Task: estimate the BEEF-vdW result for HgAg2SiS3Se [Cm].
Answer: formation energy from the elements -0.32 eV/atom

Task: estimate the optPBE-vdW result for CdAg3 [Pm-3m].
Answer: average volume per atom 18.8 A^3/atom

Task: estimate the r2SCAN result for Ti2ZrBa3O9 [Pmm2].
Answer: first-shell O bond distance (max.) 2.139 Å

Task: estimate the MEAM (force field) result for Co2Fe2Mn3 [R3m] (+1% biaxial strain in the (0001) plane).
Answer: average volume per atom 11.9 A^3/atom